First-principles data

r²SCAN+rVV10 predicts that HfO2 (210) (Pca2_1) with a BaAg2 (011) (Imma) overlayer (remark: this method failed a lab check: work of separation) has a W_sep of 1.55 J m-2.

r²SCAN predicts that indium in tungsten at 750 K has a Gibbs energy of GB segregation of -1.384 eV, a solute segregation energy at the strongest trapping site of -1.665 eV and a volume increase per atom of solute in solid solution of 3.469 Å³.